DFT results

## amorphous Al43Y38Hf19 oxide
r²SCAN+rVV10 results
remark: a learned potential made the glass; this method failed its lab check; its conductivities tend to be low
AF thermal conductivity at 600 K: 1.06 W/m-K

## a-C0.61B0.19H0.12N0.08 (mass density 2.647 g cm⁻³)
r²SCAN+rVV10 results
remark: a learned potential made the glass; the glass is under strong stress; this method failed its lab check; its conductivities tend to be low
AF thermal conductivity at 100 K: 0.440 W/m-K
AF thermal conductivity at 150 K: 0.822 W/m-K
AF thermal conductivity at 200 K: 1.20 W/m-K
AF thermal conductivity at 250 K: 1.55 W/m-K
AF thermal conductivity at 400 K: 2.28 W/m-K
AF thermal conductivity at 500 K: 2.57 W/m-K

## a-In0.63Sn0.23Si0.08W0.06O1.745
r²SCAN+rVV10 results
remark: a learned potential made the glass; this method failed its lab check; its conductivities tend to be low
AF thermal conductivity at 100 K: 0.403 W/m-K
AF thermal conductivity at 150 K: 0.524 W/m-K
AF thermal conductivity at 200 K: 0.607 W/m-K
AF thermal conductivity at 250 K: 0.664 W/m-K
AF thermal conductivity at 400 K: 0.752 W/m-K
AF thermal conductivity at 500 K: 0.779 W/m-K

## amorphous Si60Al40 oxynitride with 5% N
r²SCAN+rVV10 results
remark: a learned potential made the glass; this method failed its lab check; its conductivities tend to be low
AF thermal conductivity at 100 K: 0.452 W/m-K
AF thermal conductivity at 150 K: 0.655 W/m-K
AF thermal conductivity at 200 K: 0.803 W/m-K
AF thermal conductivity at 250 K: 0.911 W/m-K
AF thermal conductivity at 400 K: 1.10 W/m-K
AF thermal conductivity at 500 K: 1.17 W/m-K

## a-In0.77Sn0.17Ga0.06O1.585
r²SCAN+rVV10 results
remark: a learned potential made the glass; this method failed its lab check; its conductivities tend to be low
AF thermal conductivity at 100 K: 0.450 W/m-K
AF thermal conductivity at 150 K: 0.589 W/m-K
AF thermal conductivity at 200 K: 0.686 W/m-K
AF thermal conductivity at 250 K: 0.753 W/m-K
AF thermal conductivity at 400 K: 0.855 W/m-K
AF thermal conductivity at 500 K: 0.885 W/m-K

## amorphous Si75Ba15Al10 oxynitride with 16% N
r²SCAN+rVV10 results
remark: a learned potential made the glass; the cells have voids; this method failed its lab check; its conductivities tend to be low
AF thermal conductivity at 100 K: 0.377 W/m-K
AF thermal conductivity at 150 K: 0.542 W/m-K
AF thermal conductivity at 200 K: 0.660 W/m-K
AF thermal conductivity at 250 K: 0.746 W/m-K
AF thermal conductivity at 400 K: 0.898 W/m-K
AF thermal conductivity at 500 K: 0.952 W/m-K

## a-Ta0.75Ti0.25O2.375
r²SCAN+rVV10 results
remark: a learned potential made the glass; this method failed its lab check; its conductivities tend to be low
AF thermal conductivity at 600 K: 0.905 W/m-K

## a-Zn0.44Ge0.3W0.2In0.06O1.73
r²SCAN+rVV10 results
remark: a learned potential made the glass; this method failed its lab check; its conductivities tend to be low
AF thermal conductivity at 100 K: 0.358 W/m-K
AF thermal conductivity at 150 K: 0.451 W/m-K
AF thermal conductivity at 200 K: 0.510 W/m-K
AF thermal conductivity at 250 K: 0.550 W/m-K
AF thermal conductivity at 400 K: 0.617 W/m-K
AF thermal conductivity at 500 K: 0.640 W/m-K

## amorphous As12Ge8S80
r²SCAN+rVV10 results
remark: a learned potential made the glass; this method failed its lab check; its conductivities tend to be low
AF thermal conductivity at 100 K: 0.136 W/m-K
AF thermal conductivity at 150 K: 0.147 W/m-K
AF thermal conductivity at 200 K: 0.152 W/m-K
AF thermal conductivity at 250 K: 0.155 W/m-K
AF thermal conductivity at 400 K: 0.159 W/m-K
AF thermal conductivity at 500 K: 0.160 W/m-K

## a-Bi0.61Ta0.39O1.89
r²SCAN+rVV10 results
remark: a learned potential made the glass; this method failed its lab check; its conductivities tend to be low
AF thermal conductivity at 600 K: 0.655 W/m-K

## a-Al0.57Ca0.43O1.285
r²SCAN+rVV10 results
remark: a learned potential made the glass; this method failed its lab check; its conductivities tend to be low
AF thermal conductivity at 100 K: 0.528 W/m-K
AF thermal conductivity at 150 K: 0.753 W/m-K
AF thermal conductivity at 200 K: 0.903 W/m-K
AF thermal conductivity at 250 K: 1.01 W/m-K
AF thermal conductivity at 400 K: 1.17 W/m-K
AF thermal conductivity at 500 K: 1.22 W/m-K

## a-La0.69Hf0.18Si0.13O1.655
r²SCAN+rVV10 results
remark: a learned potential made the glass; this method failed its lab check; its conductivities tend to be low
AF thermal conductivity at 600 K: 0.777 W/m-K

## a-In0.54Ga0.37Hf0.09O1.54
r²SCAN+rVV10 results
remark: a learned potential made the glass; this method failed its lab check; its conductivities tend to be low
AF thermal conductivity at 100 K: 0.439 W/m-K
AF thermal conductivity at 150 K: 0.581 W/m-K
AF thermal conductivity at 200 K: 0.680 W/m-K
AF thermal conductivity at 250 K: 0.749 W/m-K
AF thermal conductivity at 400 K: 0.856 W/m-K
AF thermal conductivity at 500 K: 0.888 W/m-K

## amorphous Zn31Al30In26Ga13 oxide
r²SCAN+rVV10 results
remark: a learned potential made the glass; this method failed its lab check; its conductivities tend to be low
AF thermal conductivity at 600 K: 0.919 W/m-K

## amorphous C67Si33 at 2.208 g/cm³
r²SCAN+rVV10 results
remark: a learned potential made the glass; this method failed its lab check; its conductivities tend to be low
AF thermal conductivity at 100 K: 0.413 W/m-K
AF thermal conductivity at 150 K: 0.636 W/m-K
AF thermal conductivity at 200 K: 0.794 W/m-K
AF thermal conductivity at 250 K: 0.902 W/m-K
AF thermal conductivity at 400 K: 1.07 W/m-K
AF thermal conductivity at 500 K: 1.12 W/m-K

## amorphous Si80Ge12P8 oxide
r²SCAN+rVV10 results
remark: a learned potential made the glass; the cells have voids; this method failed its lab check; its conductivities tend to be low
AF thermal conductivity at 600 K: 0.950 W/m-K

## a-In0.74Hf0.21Sn0.05O1.63
r²SCAN+rVV10 results
remark: a learned potential made the glass; this method failed its lab check; its conductivities tend to be low
AF thermal conductivity at 100 K: 0.432 W/m-K
AF thermal conductivity at 150 K: 0.575 W/m-K
AF thermal conductivity at 200 K: 0.677 W/m-K
AF thermal conductivity at 250 K: 0.748 W/m-K
AF thermal conductivity at 400 K: 0.857 W/m-K
AF thermal conductivity at 500 K: 0.889 W/m-K

## amorphous Si29Ge23S24Se24
r²SCAN+rVV10 results
remark: a learned potential made the glass; this method failed its lab check; its conductivities tend to be low
AF thermal conductivity at 600 K: 0.220 W/m-K

## a-Sb28Se72
r²SCAN+rVV10 results
remark: a learned potential made the glass; this method failed its lab check; its conductivities tend to be low
AF thermal conductivity at 600 K: 0.157 W/m-K

## a-Al0.68Lu0.32O1.5
r²SCAN+rVV10 results
remark: a learned potential made the glass; this method failed its lab check; its conductivities tend to be low
AF thermal conductivity at 100 K: 0.381 W/m-K
AF thermal conductivity at 150 K: 0.575 W/m-K
AF thermal conductivity at 200 K: 0.726 W/m-K
AF thermal conductivity at 250 K: 0.838 W/m-K
AF thermal conductivity at 400 K: 1.03 W/m-K
AF thermal conductivity at 500 K: 1.09 W/m-K

## a-Si0.71Mg0.29OxNy (N/(N+O) = 0.66)
r²SCAN+rVV10 results
remark: a learned potential made the glass; this method failed its lab check; its conductivities tend to be low
AF thermal conductivity at 100 K: 0.504 W/m-K
AF thermal conductivity at 150 K: 0.791 W/m-K
AF thermal conductivity at 200 K: 1.01 W/m-K
AF thermal conductivity at 250 K: 1.16 W/m-K
AF thermal conductivity at 400 K: 1.43 W/m-K
AF thermal conductivity at 500 K: 1.52 W/m-K

## a-SiOxNy (N/(N+O) = 0.51)
r²SCAN+rVV10 results
remark: a learned potential made the glass; this method failed its lab check; its conductivities tend to be low
AF thermal conductivity at 100 K: 0.440 W/m-K
AF thermal conductivity at 150 K: 0.683 W/m-K
AF thermal conductivity at 200 K: 0.867 W/m-K
AF thermal conductivity at 250 K: 1.01 W/m-K
AF thermal conductivity at 400 K: 1.26 W/m-K
AF thermal conductivity at 500 K: 1.35 W/m-K

## a-Si0.67Li0.33O1.505
r²SCAN+rVV10 results
remark: a learned potential made the glass; this method failed its lab check; its conductivities tend to be low
AF thermal conductivity at 600 K: 1.23 W/m-K

## amorphous Ti57Te43 oxide
r²SCAN+rVV10 results
remark: a learned potential made the glass; this method failed its lab check; its conductivities tend to be low
AF thermal conductivity at 600 K: 0.889 W/m-K